DFT results

crystal & symmetry & system & functional & calculated band gap [eV] & experiment \\
\hline
BaCu2In & R-3m & (11-20) surface, 9.0 Å film & rev-vdW-DF2 & 0.0 & - \\
CdZnSeTe & #9 & (010) slab, 8.6 Å slab & HSE06 hybrid DFT & 2.4 & - \\
La4Pd4Zn3Sn & #6 & - & HSE06 hybrid DFT & 0.0 & - \\
Ti2TaAl3 & #65 & (010) slab, 5.9 Å slab & HSE06 hybrid DFT & 0.0 & - \\
ScPd7Ge2 & #139 & - & r2SCAN meta-GGA & 0.0 & - \\
YSc2Cu & Cmcm & - & HSE06 hybrid DFT & 0.0 & - \\
Ta2VC2 & #166 & (11-20) slab, 6.1 Å slab & HSE06 hybrid DFT & 0.0 & - \\
ScInSe2 & #160 & - & r2SCAN meta-GGA & 0.2 & - \\
In2NbVO8 & #82 & - & DD-r2SCANH & 3.9 & - \\
Ti2B & C2/m & - & rSCAN & 0.0 & - \\
Sn4SbAs2 & I-42m & - & HSE06 hybrid DFT & 0.0 & - \\
YSc2Al & #99 & (110) slab, 4.7 Å slab & HSE06 hybrid DFT & 0.0 & - \\
YFe2Ge2 & #139 & (100) slab, 3.9 Å slab & optB88-vdW & 0.0 & bulk YFe2Ge2 (ThCr2Si2 type, I4/mmm): band gap 0 eV (a metal, no gap) \\
Y3AgAl3Ge2 & #189 & (10-10) slab, 6.0 Å slab & r2SCAN meta-GGA & 0.0 & - \\
Ti4MoCo3 & P4/mmm & (110) surface, 10.7 Å film & HSE12 & 0.0 & - \\
NaTl2CrCl6 & #164 & (10-10) slab, 11.9 Å slab & PBEsol+DMFT & 1.7 & - \\
Au2Al & - & thin (110)-oriented layer, t ≈ 10 Å, outermost Au atoms replaced with Ag & r2SCAN meta-GGA & 0.0 & - \\
RbLuO2 & P63/mmc & (11-20) surface, 6.8 Å film & r2SCAN+D3(BJ) & 2.3 & - \\
NaVF4 & #14 & (001) slab, 11.0 Å slab & HSE06 hybrid DFT & 3.0 & - \\
La3Al4Ge2 & #12 & (010) slab, 6.5 Å slab & HISS+SOC & 0.0 & - \\
Mg2ScSn3 & #65 & - & HSE06 hybrid DFT & 0.0 & - \\
PtNi8 & I4/mmm & (101) surface, 12.8 Å film & HSE06 hybrid DFT & 0.0 & - \\
Hf4SnGe & P4/mcc & (101) surface, 4.2 Å film & HSE06 hybrid DFT & 0.0 & - \\
SrLaCo & #63 & (001) slab, 3.9 Å slab & HSE06 hybrid DFT & 0.0 & - \\
Hf4In2BN & P-3m1 & - & HISS & 0.0 & - \\
CaIrGaAl & R3m & (11-20) surface, 12.8 Å film & DFT (PBEsol) & 0.0 & - \\
GaAlNP & #26 & - & HSE06 hybrid DFT & 1.0 & - \\
ScIrGa2 & - & thin (110)-oriented layer, ≈8-Å-thick layer with the outermost Sc substituted by Y, indices in the ordered crystal's lattice basis & DFT-LDA & 0.0 & - \\
Hf2NbGa & - & (110) film, about 7 Å thick, with Zn for the outermost Ga & r2SCAN meta-GGA & 0.0 & - \\
CaHgO2 & #194 & (11-20) slab, 7.1 Å slab & HSE06 hybrid DFT & 3.8 & - \\
half-Heusler TiCoAs & - & - & HSE06 hybrid DFT & 1.8 & - \\
GaAl3BAs5 & #44 & (100) slab, 7.7 Å slab & HSE06 hybrid DFT & 1.1 & - \\